Calculated properties

We ran rev-vdW-DF2 on Os on Mo's site in free-standing monolayer 2H-MoTe2 (remark: not checked against measurements) and found that its E_form (neutral, hcp Os and bcc Mo references) is 1.87 eV.

We ran optB88-vdW//rev-vdW-DF2 on the decomposition of surface-bound SiF2 to surface-bound SiF and fluorine adatom on Mo(321) (remark: the same calculation in rev-vdW-DF2 missed its lab check) and found that its activation energy from the adsorbed reactant is 0.19 eV and its ETS − E(gas-phase reactant) is -2.68 eV.

We ran binary-encounter-Bethe (BEB) theory on Hartree-Fock orbitals with an ωB97M-V threshold on gaseous ReBr5 (name: rhenium pentabromide) (remark: not checked against measurements; its ionization threshold is unsure; Hartree-Fock's electronic state may differ from DFT's) and found that its total ionisation cross section σ_ion for 10 eV electrons is 0.313 Å², its total ionisation cross section σ_ion for 12 eV electrons is 1.46 Å², its total ionisation cross section σ_ion for 15 eV electrons is 4.73 Å², its total ionisation cross section σ_ion for 20 eV electrons is 10.8 Å², its total ionisation cross section σ_ion for 30 eV electrons is 18.1 Å² and its total ionisation cross section σ_ion for 50 eV electrons is 23.1 Å².

We ran HSE06 (partly with r2SCAN force constants) + T-matrix and Boltzmann transport on a substitutional N impurity at the O site (N_{O}) in corundum (Al2O3) (charge -1, no free-carrier scattering, averaged over directions) (remark: the same calculation in r2SCAN missed its lab check on dopants that give free carriers; the defect's scattering is probably a little low) and found that its concentration of defects at which the phonon thermal conductivity at 300 K falls by 10% is 3.7e+20 cm^-3.

When MgO (space group Fm-3m) (in shear on (001) along [100], other stresses relaxed) is calculated with RPBE, the Cauchy shear stress τ under 1.4% shear deformation is 1.94 GPa, the Cauchy shear stress τ under 3.5% shear deformation is 4.83 GPa, the Cauchy shear stress τ under 7% shear deformation is 9.57 GPa, the Cauchy shear stress τ under 10.5% shear deformation is 14.1 GPa, the Cauchy shear stress τ under 14% shear deformation is 18.2 GPa and the Cauchy shear stress τ under 17.5% shear deformation is 21.5 GPa.

We ran scalar-relativistic LDA on an isolated pair of neutral As and Te atoms (lowest electronic state found, head-on collision, by centre-of-mass energy) (remark: not checked against measurements) and found that its minimum internuclear distance at a collision energy of 1 eV is 1.828 Å, its minimum internuclear distance at a collision energy of 3 eV is 1.766 Å, its minimum internuclear distance at a collision energy of 10 eV is 1.628 Å, its minimum internuclear distance at a collision energy of 30 eV is 1.424 Å, its minimum internuclear distance at a collision energy of 100 eV is 1.148 Å and its minimum internuclear distance at a collision energy of 300 eV is 0.905 Å.

We ran PBE0-D3(BJ)//ωB97X-D3(BJ) on gaseous Mo(OMe)4⁻ (quartet, anion of: tetramethoxomolybdenum) (remark: a ground state's spin is unsure) and found that its ΔE_elec (doublet − quartet) is 0.26 eV.

We ran HSE06 on r2SCAN+rVV10 geometries on Hf substituting for Zr at a (011)-oriented head-to-tail 90° domain wall in ferroelectric orthorhombic Hf0.5Zr0.5O2 (Pca21) (a twin that exchanges b and c, by the operation (a,c,b), cations ordered in planes that alternate along a, charge 0, defect at (0.5, 0.5, 0) of the non-polar parent's cell, one defect per 75 Å² of wall, wall moving with oxygen staying in its cation tetrahedron) (remark: not checked against measurements) and found that its easier-direction activation barrier for a domain-wall step across the defect is 0.025 eV, its barrier to the wall stepping through the defect in the less favourable direction is 0.061 eV, its overall DW propagation barrier across the defect site (easier direction) is 0.069 eV, its overall migration barrier of the domain wall past the defect in the harder direction is 0.070 eV and its domain-wall motion barrier without the defect, for the same wall area is 0.041 eV.

We ran PBE0-D3(BJ) on the gas-phase reaction AlMe2Cl + H2O → AlMeCl(OH) + CH4 (remark: not checked against measurements; the reactants first form a complex; the barrier from the reactants' complex may be much higher) and found that its enthalpy of activation at 298 K (one step, relative to separated reactants) is -21.9 kJ/mol and its ΔS_act at 298 K, 1 bar (one step, reactants at infinite separation) is -155 J/(mol K).

When the Σ17 (530)[001] symmetric tilt grain boundary in diamond-cubic C is calculated with r²SCAN, the shortest C–C interatomic distance is 1.47 Å.

We ran ωB97M(2) with measured sublimation enthalpies on the reaction Ir(C2H4)2Cp(g) + 125/12 O2(g) → Ir(s) + 9 CO2(g) + 11/3 H2(g) + 17/6 H2O(g) (remark: the same calculation in ωB97M-V missed its lab check) and found that its reaction enthalpy at 298 K is -44.64 eV.

We ran ωB97M-V/C-PCM//B3LYP-D4 on the aqueous cleavage of the Si-O bond of Si(OSi(OH)3)(OH)2-OSi(OH)3 (a cluster model of SiO2) by H3PO4 (3 further explicit waters, etchant at 1 mol/L, an alternative to the lowest path found, associative path) (remark: this method missed its lab check) and found that its activation free energy at 25 °C (largest rise from the reactants or any earlier minimum) is 69.2 kJ/mol.

When cleavage of hydrogen from surface-bound Si3H8, with SiH3SiHSiH3 and H both staying adsorbed, on Mo3Si(110) terminated by silicon is calculated with harmonic transition-state theory on RPBE//rev-vdW-DF2 (remark: an adsorbate has partly split; it probably has a faster way to split), the log10 of the reverse rate coefficient in s⁻¹ per surface site at 300 °C, for unit coverages of the reacting species is 6.3.

We ran r2SCAN with HSE06 band edges on a substitutional Na impurity at the Ga site (Na_{Ga}) in AsGa (with the pure elements as reservoirs) (remark: not checked against measurements) and found that its formation energy with the Fermi level at midgap is 2.03 eV and its preferred defect charge q with the electron chemical potential at mid-gap is -1 e.

We ran scalar-relativistic PBE0 on an isolated neutral Na–Rh atom pair (lowest electronic state found, head-on collision, by centre-of-mass energy) (remark: not checked against measurements) and found that its minimum internuclear distance at a collision energy of 1000 eV is 0.4947 Å and its minimum internuclear distance at a collision energy of 3000 eV is 0.3265 Å.

When the electron-impact fragmentation of TiBr3 gas into the cation TiBr2⁺ and the atomic anion Br⁻ is calculated with B2GP-PLYP-D3(BJ)//ωB97X-D3(BJ) (remark: not checked against measurements), the thermochemical reaction threshold ΔE(0 K) is 8.54 eV.

We ran HSE06-D3(BJ)//r2SCAN+rVV10 on HfCl4 adsorbed on a full inhibitor layer of acetic acid (bound by AcOH + OH* → C2H3O2* + H2O; 6.7 per nm²), less one molecule per cell, on amorphous HfO2 with 6.7 OH/nm² (1.19 nm² cell) (remark: not checked against measurements; one patch of a glass that a learned potential made) and found that its non-dissociative adsorption energy (negative if bound) is -1.79 eV.

When a substitutional Sc impurity at the Ga site (Sc_{Ga}) in β-Ga2O3 (octahedral Ga site, neutral, 1e20 defects/cm³, averaged over directions) is calculated with HSE06 (partly with r2SCAN force constants) + T-matrix and Boltzmann transport (remark: the same calculation in r2SCAN missed its lab check; probably a little high, from the phonon mesh), the suppression of the phonon thermal conductivity at 300 K is 2.5 % and the defect contribution to the thermal resistivity at 300 K is 1.6 m K/kW.

We ran HSE06 ΔSCF on r2SCAN geometries on a Ga atom (neighbours O at 1.87, 1.88, 1.90 and 1.95 Å; nearest metal In at 3.01 Å; 2.47 Å from the defect) at interstitial H (charge +1; as a hydroxyl; nearest metals Ga at 2.5 Å, In at 2.6 Å, In at 2.8 Å, Zn at 2.8 Å and Ga at 2.8 Å) in amorphous form of InGaZnO4 (remark: not checked against measurements; a learned potential made the glass; without the cell's charged background, about 0.2 eV higher per unit of positive charge) and found that its Ga 2p XPS binding energy shift vs. the mean over Ga atoms in the defect-free film is 0.69 eV.

We ran PBEsol ΔSCF on r2SCAN+rVV10 geometries on a C atom (bonded to H, N and C, and to N of the surface; one of 2 alike) of intact adsorbed pyridine on pristine (0001) facet of β-phase Si3N4 (coverage 0.67 per nm²) (remark: its lab check passed, but had no case like this; the surface is metastable, as it has a lower form) and found that its C 1s core-level binding energy (CLBE, from the surface's pre-adsorption vacuum level, aligned to one measured peak) is 291.77 eV.

When a gain peak (mostly the Si-H stretch of SiH3 bonded to O; the lower in wavenumber of 2 such) in the infrared difference spectrum (after less before, reacting groups only, field normal to the surface, 20 cm-1 line width) of the step O-H* + SiH3(NiPr2) → O-SiH3* + HNiPr2 on SiO2(101) (α-cristobalite, 4.9 single silanols/nm²) (1.6 nm² cell) is calculated with r2SCAN+rVV10 (remark: not checked against measurements; the product may have lower forms), the ΔIIR gained per cell (equal-height single line) is 13 km/mol.

We ran LAK on r2SCAN geometries on an O atom (bonded to 2 In and 1 Ga; 3.38 Å from the defect) at interstitial H (charge +1; as a hydroxyl; nearest metals Ga at 2.5 Å, Ga at 2.6 Å, In at 2.9 Å, In at 3.3 Å and Zn at 3.5 Å) in amorphous In-Ga-Zn oxide (In:Ga:Zn = 1:3:2) (remark: such values missed their lab check; a learned potential made the glass) and found that its nuclear quadrupole coupling constant C_Q of ¹⁷O is 4.61 MHz.

We ran r2SCAN on HSE06 geometries on the B–C complex (B_{Si}–C_{i}) in 4H-CSi (space group P6_3mc) (4H polytype, charge 0, spin 1/2, on the hexagonal site of Si, about Cs symmetry, nucleus: C with 4 Si at 1.87 to 1.89 Å, 4.29 Å from the atom with the most spin, mean of 2 alike) and found that its spin density integrated over the atom's Voronoi cell is 0.012 electrons.

When the hcp Ru(0001) / one sheet of graphene / fcc Rh(111) junction (listed from the bottom up, matched at 13:16:13 surface cells, strained by up to 0.8%, each crystal's close-packed rows turned from the last one's by 14° then 14°, taking the sheet's zigzag rows) is calculated with r2SCAN+rVV10 (remark: an idealized interface; a layer is distorted or partly rebuilt), the net Bader charge of the lower Ru normalized to interface area is 1.6 e/nm², the net Bader charge per area of the graphene is -2.5 e/nm² and the net Bader charge per unit area of the upper Rh is 0.9 e/nm².